[r2SCAN] MnP-type NiSi(010) / Si-terminated fluorite NiSi2(111) junction, bottom-up sequence, lattice matching 4:9 (surface cells), largest strain 1.7%, in-plane rotation of close-packed rows 13° per successive crystal (remark: an idealized interface): area-normalized net Bader charge of the bottom NiSi slab = -0.2 e/nm², net Bader charge per unit area on the top NiSi2 = 0.2 e/nm²